Simulation summary

At the ωB97M-V/SMD//B3LYP-D4 with no outer waters level, [Zr(H3SiO4)(OH)2(H2O)3]⁺ in aqueous solution (distorted octahedral, singlet, ligand bound by 1 O, protonated at O ×3; ligand, in any protonation state: silicate) shows a Wiberg bond order from Zr to the ligand's O of 0.76, a lowest Wiberg bond order from Zr to hydroxide of 0.94, a highest Wiberg bond order from Zr to hydroxide of 0.95, a lowest Wiberg bond order from Zr to water of 0.30 and a highest Wiberg bond order from Zr to water of 0.33.